DFT results

## GeI6InSb (No. 149)
TASK results
conduction-band effective mass: 0.57 mₑ

## As4Ge2MgZn (No. 82)
hybrid DFT (HSE06) results
conduction-band effective mass: 0.08 mₑ

## YSeF (P-6m2)
LAK results
conduction-band effective mass: 0.36 mₑ

## As2BrCa4H (No. 166)
rev-vdW-DF2 results
conduction-band effective mass: 0.63 mₑ

## Ba4Cd2BiAs3 (Cm)
DFT (r2SCAN) results
conduction-band effective mass: 0.13 mₑ

## yttrium scandium aluminum nitride YScAlN3 (No. 156), uniaxial strain ε = +1% along [0001]
DFT-PBEsol results
remark: doubtful: the gap is so narrow that the bands may be inverted
conduction-band effective mass: 0.27 mₑ

## RaMgSbH (P3m1)
mTASK results
conduction-band effective mass: 0.34 mₑ

## Ag2BInSe4 (No. 82)
DFT (LDA) results
conduction-band effective mass: 0.07 mₑ

## TaAlF6 (Fm-3m)
hybrid DFT (HSE06) results
conduction-band effective mass: 2.77 mₑ

## magnesium lead sulfide MgPb3S4 (No. 156)
DFT (LDA) results
conduction-band effective mass: 0.48 mₑ

## CaCd3Cl4F4 (No. 6)
DFT (LDA) results
conduction-band effective mass: 0.41 mₑ

## GdHBr2 (P63/mmc)
HSE06+D3(BJ) results
conduction-band effective mass: 0.90 mₑ

## Cl2Cs2I2Mg (No. 139)
DFT-PBEsol results
conduction-band effective mass: 0.39 mₑ

## Al4AsPSb2 (No. 82)
DFT (LDA) results
remark: doubtful
conduction-band effective mass: 0.33 mₑ

## CdMg3SeTe3 (No. 38)
hybrid DFT (HSE06) results
conduction-band effective mass: 0.18 mₑ

## indium bismuth selenide InBiSe (No. 11)
r²SCAN+rVV10 results
conduction-band effective mass: 0.13 mₑ

## rubidium indium thallium selenide RbIn2TlSe4 (No. 187)
DFT (r2SCAN) results
conduction-band effective mass: 0.31 mₑ

## Au2LiS4Sb (No. 82)
SOGGA11 results
conduction-band effective mass: 0.20 mₑ

## LuO4Sb (No. 13)
DFT (r2SCAN) results
conduction-band effective mass: 0.40 mₑ

## silver tetraiodomercurate(II) (Ag2HgI4) (No. 111)
DFT (r2SCAN) results
remark: doubtful
conduction-band effective mass: 0.25 mₑ

## magnesium molybdate (MgMoO4) (No. 63)
hybrid DFT (HSE06) results
conduction-band effective mass: 2.96 mₑ

## barium aluminum tantalate (Ba2AlTaO6) (No. 225)
DFT-PBEsol results
conduction-band effective mass: 0.84 mₑ

## BaPdO3 (P63/mmc)
DFT (r2SCAN) results
conduction-band effective mass: 1.06 mₑ

## As2CdP2Sn2Zn (No. 5)
DFT (r2SCAN) results
conduction-band effective mass: 0.04 mₑ

## As4GeMg2Sn (No. 82)
DFT (r2SCAN) results
conduction-band effective mass: 0.10 mₑ

## rubidium lead zinc sulfide Rb2PbZn2S4 (No. 12)
DFT (r2SCAN) results
conduction-band effective mass: 0.51 mₑ

## HfLiNO (No. 59)
SCAN results
conduction-band effective mass: 0.59 mₑ

## K3AuI2 (I4/mmm)
DFT (LDA) results
conduction-band effective mass: 0.60 mₑ

## silver aluminium telluride (AgAlTe2) (No. 84)
DFT (r2SCAN) results
conduction-band effective mass: 1.17 mₑ

## MgCdZn2S4 (P3m1)
DFT-PBEsol results
conduction-band effective mass: 0.18 mₑ

## magnesium indium aluminum oxide MgInAlO4 (No. 160)
vdW-DF-cx results
conduction-band effective mass: 0.31 mₑ

## Mg3Zn2CdCl6 (C2/m)
DFT (r2SCAN) results
remark: doubtful: it relaxed to a cell whose proportions differ from the given one's by over 8%
conduction-band effective mass: 0.14 mₑ